Calculated properties

OH⁻ pathway for Si–N cleavage of the SiO_xN_y model cluster Si(OSiH3)3-NHSiH3 in water, 3 additional explicit H₂O, etchant at 1 mol L⁻¹, associative reaction path by PBE0-D3(BJ)/SMD//B3LYP-D4 (remark: this method missed its lab check; in ωB97M-V/SMD it lies below a neighboring minimum, so is no barrier from that side) → Gibbs free energy of TS3 (Si-N bond cleavage and H transfer) relative to the separated reactants at 25 °C 24.4 kJ/mol